* tetragonal Hf3Ba4O10 (I4/mmm), neutral Hf vacancy, Hf-rich: r2SCAN E_f 16.19 eV
* cubic GeAs4Se8 (F-43m): r2SCAN+rVV10 mass density 5.05 g/cm³, decomposition energy ΔEd (compound minus competing phases) 47 meV per atom, cohesive energy per atom 3.04 eV atom⁻¹